compound  symmetry  method  surface energy σ [J m-2]
(103) Sc3Ir4Zn surface  P4/mmm  r2SCAN  2.17
(001) Lu2Mn2Si2C surface  C2/m  r2SCAN  1.43